We ran DFT (PBEsol) on substitutional P on the Co site (P_Co) in delafossite PtCoO₂ (sublattice concentration 1/7) and found that its density of states N(E) averaged over approximately EF ± 0.4 eV is 0.457 states/eV per atom, its spin polarisation of the electronic states near the Fermi level is 21.88 %, its total spin magnetic moment of the cell is 1.518 Bohr magnetons and its largest on-site spin moment is 0.210 Bohr magnetons. We ran r2SCAN meta-GGA on neutral interstitial In (Inᵢ) in BaPtIn₃ in P4/nmm (30-atom supercell) and found that its density of states N(E) averaged over approximately EF ± 0.4 eV is 0.446 states/eV per atom. We ran BLYP on a neutral O interstitial in RuRh7 in Fm-3m (32-atom cell) and found that its density of states N(E) averaged over approximately EF ± 0.4 eV is 1.300 states/eV per atom. We ran HSEsol on TaMo₂ in P-3m1 and found that its density of states N(E) averaged over approximately EF ± 0.4 eV is 0.440 states/eV per atom.